{"formula": "silicon", "sg": "Fd-3m, No. 227", "case": "ordered alloy with Te substituting for 1 of 16 Si atoms, neutral Si15Te supercell, space group R3m, uniaxial tension along [111], all other stress components relaxed", "xc": "r2SCAN", "remark": "the cell distorts with no load, and only one orientation of that was followed; a metastable form, as the cell has a lower one with no load", "d(Si–Si) (most elongated Si–Si bond, tensile strain ε = 0%) [angstrom]": 2.383, "d(Si–Si) (most elongated Si–Si bond, tensile strain ε = 1%) [angstrom]": 2.398, "d(Si–Si) (most elongated Si–Si bond, tensile strain ε = 2.5%) [angstrom]": 2.422, "d(Si–Si) (most elongated Si–Si bond, tensile strain ε = 5%) [angstrom]": 2.468, "d(Si–Si) (most elongated Si–Si bond, tensile strain ε = 7.5%) [angstrom]": 2.519, "d(Si–Si) (most elongated Si–Si bond, tensile strain ε = 10%) [angstrom]": 2.585}